First-principles data

LC-ωPBE-D3(BJ)/SMD//B3LYP-D4 predicts that the aqueous cleavage of the Si-Ge bond of Si(OSiH3)3-GeH3 (a cluster model of SiGe under its native oxide) by HF (3 extra explicit H2O, [etchant] = 1 M, associative pathway) (remark: this method missed its lab check; in ωB97M-V/SMD it lies below a neighboring minimum, so is no barrier from that side) has a Gibbs energy ΔG of transition state 3 (hydrogen transfer step) with respect to infinitely separated reactants at 25 °C of 46.7 kJ/mol.
rev-vdW-DF2//r2SCAN+rVV10 predicts that the reaction Hf(OiPr)4 → C12H27HfO4* + H* (by C-H scission; Hf(OiPr)4 = tetraisopropoxohafnium) at a full inhibitor layer of butanethiol (bound by BuSH → C4H9S* + ½ H2; 5.7 per nm²) on clean Ru(0001) (simulation cell cross-section 1.57 nm²) (remark: not checked against measurements; from a constrained structure, not a true saddle; the inhibitors move aside, over an unknown barrier) has a transition-state energy referenced to the reactants at infinite separation of 3.35 eV, a reaction barrier from the adsorbed state of 4.07 eV and an inhibitor-induced shift in transition-state energy (inhibited minus uninhibited surface, each at its best site) of 5.40 eV.
scalar-relativistic ωB97M-V gives an isolated system of one neutral potassium atom and one neutral cobalt atom (lowest-energy state found, zero impact parameter, as a function of c.m. collision energy) (remark: not checked against measurements) a minimum approach distance at an energy of 1000 eV of 0.4971 angstrom and a minimum approach distance at an energy of 3000 eV of 0.3317 angstrom.
rev-vdW-DF2 predicts that the dissociation step CHCHCH(ad) → C2H2(ad) + CH(ad) on Ni/Si-terminated NiSi(111) precovered with 13.0 × 10¹⁴ Si atoms/cm² (cell cross-section 1.16 nm^2) (remark: this method missed its lab check on clean surfaces' barriers) has an energy barrier for the surface reaction from the adsorbed initial state of 1.70 eV, a reverse barrier referenced to the products adsorbed separately of 1.52 eV and a TS energy shift, covered minus clean surface, gas-referenced of 0.39 eV.
r2SCAN ΔSCF on r2SCAN+rVV10 geometries gives a Mo atom (in F4Mo; bonded to 4 F, and to 2 Si of the surface) of reacted MoF6 (split into F4Mo (on Si and Ti) and 2 × F (on Ti)) on bare TiSi2 (001) substrate (C54 phase) (at a coverage of 0.64/nm²) (remark: not checked against measurements; the thin slab distorts; the surface is metastable, as it has a lower form; other products may be lower; less sure for a transition metal in a compound) a ΔE_B(Mo 3d5/2) relative to Mo bound to 6 F in MoF6(g), with the adsorbate-free work function φ added to the Fermi-referenced E_B of -10.84 eV, an initial-state contribution to ΔCEBE(Mo 3d5/2) w.r.t. Mo bonded to 6 F in an isolated MoF6 molecule, with the work function φ of the adsorbate-free slab added of -6.10 eV and a core-hole relaxation component of the molybdenum 3d5/2 binding energy shift relative to Mo bonded to 6 F in an isolated MoF6 molecule, vacuum-aligned by adding the work function of the adsorbate-free slab of -4.74 eV.
r2SCAN+rVV10 gives CoCp(CO)2 adsorbed on fluorinated β-Ga2O3(010), with 2.9 terminal F and 8.7 bridging F per nm² (adsorbed as the whole molecule, 0.73 per square nanometre) (remark: the surface is metastable, as it has a lower form; a bond of the surface opens) a net Bader charge of the adsorbate of 0.65 e and a change in vacuum level on adsorption of -1.46 eV.
PBEsol predicts that diffusion of the Al interstitial or interstitialcy along the Σ5 (210)[001] symmetric tilt grain boundary in diamond-cubic Si (charge state +1) (remark: not checked against measurements; no finite-size charge correction) has a migration energy along [001] of 0.56 eV and a migration energy along [1-20] of 1.51 eV.
r2SCAN predicts that Pca2₁ HfO2 with 6.25% C on the cation sites (0 GPa, Hf30C2O64 quasirandom supercell, single configuration, single domain, 1-axis on the long axis, 3-axis on the polarization vector as defined from cubic fluorite) (remark: not checked against measurements) has a piezoelectric charge coefficient (d33) of -0.1 pm/V, a piezoelectric charge coefficient (d31) of -3.9 pm/V, a piezoelectric charge coefficient (d32) of -1.8 pm/V, a piezoelectric charge coefficient (d15) of -3.6 pm/V, a piezoelectric charge coefficient (d24) of 5.8 pm/V and a thin-film piezoelectric coefficient d33,f along c, substrate-clamped of -1.71 pm/V.
PBEsol + Landauer transport predicts that Mn at the Σ5 (210)[001] symmetric tilt grain boundary in fcc Cu (occupying Cu lattice sites, 3.5 solutes per nm²) (remark: the same calculation in r2SCAN missed its lab check on pure metals' clean boundaries; what a magnetic solute adds depends strongly on the functional; may not be converged) has a solute-induced increase in specific grain boundary resistance of 0.136 fΩ m², a specific resistance of 0.276 fΩ m², a 1 − T̄ (T̄ = mean electron transmission probability) of 24.2 % and a G/A (Landauer) of 0.8783 ×10¹⁵ S/m².
rev-vdW-DF2 on r2SCAN+rVV10 geometries gives one W atom on free-standing monolayer 1H-MoSe2 with a vacancy of one Mo and three of its Se neighbours (cut from the upper face) (remark: the same calculation in r2SCAN+rVV10 missed its lab check) an E_bind at the most favourable binding site, free-atom reference, positive when bound of 8.84 eV, a penetration transition-state energy vs. free atom of -6.31 eV, an energy of the most strongly bound site measured from the adatom state on the pristine sheet of -7.10 eV and an energy of the penetration transition state referenced to the adatom on the pristine sheet of -4.57 eV.
HSE06 predicts that free-standing 2H-WS2 monolayer with an adsorbed Co atom (remark: such values missed their lab check) has a (+/0) CTL above the VBM of 1.62 eV, a (+/0) CTL below the CBM of 0.75 eV, an ε(+1/0) vs. vacuum of -4.50 eV, a (0/-) CTL above the VBM of 2.66 eV, a (0/-) CTL below the CBM of -0.30 eV and an ε(0/-1) vs. vacuum of -3.46 eV.
HSE06-D3(BJ)//r2SCAN+rVV10 predicts that the reaction O-H* + HfCpCl3 → O-HfCl3* + CpH (HfCpCl3 = trichloro(cyclopentadienyl)hafnium) at a full inhibitor layer of bis(dimethylamino)dimethylsilane (bound by SiMe2(NMe2)2 + H* → SiC4H12N* + C2H7N; 1.7 per nm²), less one molecule per cell, on amorphous HfO2 with 6.7 OH/nm² (simulation cell cross-section 1.19 nm²) (remark: not checked against measurements; a higher saddle may lie on the way; an unconfirmed saddle; one patch of a glass that a learned potential made; other bonds change too) has a transition-state energy referenced to the reactants at infinite separation of -1.12 eV, a reaction barrier from the adsorbed state of 0.52 eV and an inhibitor-induced shift in transition-state energy (inhibited minus uninhibited surface, each at its best site) of 0.19 eV.
r2SCAN+rVV10 gives WF6 adsorbed on hydroxylated wurtzite ZnO(0001), with 5.6 bridging OH per nm² (coverage 0.92 per nm², intact) (remark: the slab has an unscreened polarization field; a bond of the surface opens) an E_def,surf of 3.77 eV, a distortion energy of the adsorbate, E_dist,ads of 4.69 eV, an adsorbate-surface interaction energy relative to the deformed fragments of -11.60 eV and an adsorption energy contribution from nonlocal vdW correlation of -0.34 eV.
HSE06 on r2SCAN geometries gives a Zn atom (neighbours O at 1.97, 2.04 and 2.06 Å; nearest metal Zn at 2.74 Å; 1.7 Å from the defect) with the most spin in its sphere at an O vacancy (charge +1; the missing O was bonded to 1 In and 3 Zn; nearest metals Zn at 1.7 Å, Zn at 1.7 Å, Zn at 1.9 Å, In at 2.4 Å and Ga at 3.6 Å) in amorphous In-Ga-Zn-O (In:Ga:Zn = 1:1:4) (remark: not checked against measurements; a learned potential made the glass; the isotropic part lacks core polarization; this form is never the stable one in HSE06) an A_iso(⁶⁷Zn) of 298 MHz, a ⁶⁷Zn HFC tensor principal value of least magnitude of 290 MHz, a zinc-67 principal hyperfine parameter A of intermediate magnitude of 291 MHz and a ⁶⁷Zn hyperfine coupling A_zz (largest-magnitude principal value) of 314 MHz.
transition-state theory on r2SCAN+rVV10 (no better than guessing on published processes) gives the initial uptake of tricarbonyl(2,3-dimethylbutadiene)ruthenium after the inhibitor ethanol (100 Pa; a full layer wherever it stays) on clean TiN(100) vs. amorphous Si3N4 (4.3 NH2/nm², 4.3 NH/nm²) (precursor supplied at 10 Pa) (remark: this method missed its lab check on sticking probabilities; first steps on ideal surfaces, not a film's selectivity; one patch of a glass that a learned potential made; the limits are for a further step that takes 1 s or no time; the slab has a lower form; this approach missed its lab check on selectivity; uptake on Si3N4 is rough; uptake on TiN(100) is rough) a lower limit of log10(uptake rate on TiN(100) / uptake rate on Si3N4) at 150 °C of -13.9, a lower limit of log10(uptake rate on TiN(100) / uptake rate on Si3N4) at 250 °C of -14.3, a lower limit of log10(uptake rate on TiN(100) / uptake rate on Si3N4) at 350 °C of -14.6, a log10(r_TiN(100)/r_Si3N4) upper bound (150 °C) of -8.8, a log10(r_TiN(100)/r_Si3N4) upper bound (250 °C) of -7.5 and a log10(r_TiN(100)/r_Si3N4) upper bound (350 °C) of -6.7.
PBEsol + dilute-defect thermodynamics gives a missing Zr atom in zirconium disilicide (ZrSi2) [Cmcm, no. 63] (remark: not checked against measurements) an E_f,eff (low T, stoichiometric composition) of 1.22 eV.